Computed values

Task: estimate the r2SCAN+rVV10 result for the reaction Ga(CH3)2* → GaCH3* + CH3* (decomposition of an adsorbed fragment; the group's CH3 moves to a surface Al atom that is three or more bonds from its site, and its Ga atom bonds to a surface N atom that is two bonds from its site) at two bonded surface atoms (Al-H and N-Ga(CH3)2) on otherwise clean AlN(10-10) (1.23 nm² cell).
Answer: d(C–Al) at the TS (bond formed) 2.05 angstrom, d(Ga–N) at the TS (bond formed) 2.75 angstrom, d(Ga–C) at the TS (bond cleaved) 2.55 angstrom and lower-bound estimate of the transition structure's imaginary frequency 102 cm-1